B2 CuPd was studied in DFT-PBEsol, where its density of states within about 0.2 eV of the Fermi level equals 1.032 states/eV per atom and its mean Fermi velocity equals 2.927 10⁵ m/s.